{"compound": "C-type yttrium(III) oxide", "system": "O monovacancy, charge -1, spin 1/2, about C1 symmetry, nucleus: Y with 6 O at 2.24 to 2.38 Å, 3.9 Å from the atom with the most spin", "method": "hybrid DFT (HSE06)", "remark": "hardly checked against measurements for such a metal; the orbital term is left out, and may be large; the isotropic part lacks core polarization", "principal ⁸⁹Y hyperfine value (smallest in size) [MHz]": -8.47, "principal ⁸⁹Y hyperfine value (middle in size) [MHz]": -9.45, "principal ⁸⁹Y hyperfine value (largest in size) [MHz]": -14.2}